Simulation summary

compound	case	functional	remark	C 1s core-level shift referenced to C with 3 H neighbours and one Si neighbour in SiMe3(OMe) vapour [eV]
hydroxylated (-111) surface of monoclinic HfO2 with 2.3 terminal and 2.3 bridging OH groups per nm²	C atom (bonded to 3 H and Si; one of 3 alike) of intact adsorbed SiMe3(OMe), θ = 0.76 nm⁻²	r2SCAN ΔSCF on r2SCAN+rVV10 geometries	not checked against measurements; at best metastable, as a reacted form is lower	0.05